Computed values

Q: What does DFT-PBEsol give for Ca2Si2SrZn2(11-20) surface [R-3m] (4.2 Å slab)?
A: The D(E) averaged from about 0.2 eV below to about 0.2 eV above E_F is 0.837 states/eV per atom.

Q: What does WC give for CaLa9Y2 [P4/mmm]?
A: The D(E) averaged from about 0.4 eV below to about 0.4 eV above E_F is 1.552 states/eV per atom.

Q: What does DFT-r2SCAN give for Bi substituting for Te (site 2 of 6) in CsSiTe3 [Cc] (1 in 24)?
A: The substitution energy is 0.72 eV.

Task: estimate the DFT-PBEsol result for Fe5Ir [Cmmm].
Answer: D(E) averaged from about 0.2 eV below to about 0.2 eV above E_F 0.924 states/eV per atom, spin polarization ratio near the Fermi energy 22.27 %, Hill shear modulus 96.07 GPa, Hill-averaged Young's modulus 249.6 GPa, maximum atom-resolved spin moment 2.535 μ_B and polycrystalline Poisson's ratio ν (Hill average) 0.299

Task: estimate the HISS result for Al5GaNi4Pt2 [I4mm] (pair in the close arrangement) (remark: doubtful: it includes the strain energy of another functional's geometry).
Answer: pair binding energy (negative = bound) 0.203 eV

Q: What does r2SCAN+rVV10 give for a neutral missing zinc atom (v_{Zn}) (next to 2 Pd and 10 Zn) in PdZn7 [Fm-3m] (periodic cell with 32 atoms)?
A: The D(E) averaged from about 0.4 eV below to about 0.4 eV above E_F is 0.227 states/eV per atom.

Q: What does PBEsol+DMFT give for Nb3V2N5 [P-6m2]?
A: The max. long-lived d moment (PM state) is 0.064 μ_B and the highest instantaneous on-site magnetic moment of the d electrons is 1.681 μ_B.

Task: estimate the DFT (LDA) result for Hf3Si2 [P4/mbm] (remark: doubtful: it includes the strain energy of another functional's geometry).
Answer: ΔH_f -0.85 eV/atom